Computed values

LDA run on indium gallium aluminum oxide (In₂GaAlO₆) in Cm (remark: doubtful: it includes the strain energy of another functional's geometry) finished: excess enthalpy over a mechanical mixture of Cm Ga₃AlO₆ and Cm In₃AlO₆ = -53.59 meV atom⁻¹